DFT results

compound & symmetry & case & theory & Cr–P interatomic distance (4 closest P neighbours) [Å] & spring constant along the Cr–P axis for each of the 4 nearest P atoms [eV/Å²] \\
\hline
zinc-blende BP & F-43m & Cr on B's site, charge -1 & r2SCAN & 2.14 & 15.4 \\